Calculated properties

We ran r2SCAN meta-GGA on zirconium niobium boride (ZrNb<sub>2</sub>B<sub>4</sub>) in Immm and found that its elongation of the Wulff shape is 1.01, its degree of flatness of the equilibrium particle shape is 1.04, its percentage area of the main crystallographic form in the equilibrium habit is 40 %, its average surface energy γ<sub>avg</sub> of the Wulff particle is 3.147 J m⁻², its E<sub>form</sub> (5 nm NP) is -0.645 eV/atom and its sphericity of the Wulff shape is 0.94. When iron aluminum silicide (Fe<sub>14</sub>AlSi) in P4/mmm is calculated with r2SCAN meta-GGA, the elongation of the Wulff shape is 1, the degree of flatness of the equilibrium particle shape is 1.05, the average surface energy γ<sub>avg</sub> of the Wulff particle is 2.417 J m⁻², the E<sub>form</sub> (5 nm NP) is 0.112 eV/atom and the sphericity of the Wulff shape is 0.97. We ran r2SCAN meta-GGA on perovskite lanthanum yttrium oxide and found that its elongation of the Wulff shape is 1.03, its degree of flatness of the equilibrium particle shape is 1.06, its average surface energy γ<sub>avg</sub> of the Wulff particle is 1.163 J m⁻², its E<sub>form</sub> (5 nm NP) is -3.619 eV/atom and its sphericity of the Wulff shape is 0.93. We ran r2SCAN+rVV10 on Li<sub>6</sub>AuIn intermetallic in R-3m and found that its elongation of the Wulff shape is 1.08, its degree of flatness of the equilibrium particle shape is 1, its average surface energy γ<sub>avg</sub> of the Wulff particle is 0.684 J m⁻², its E<sub>form</sub> (5 nm NP) is -0.213 eV/atom and its sphericity of the Wulff shape is 0.95.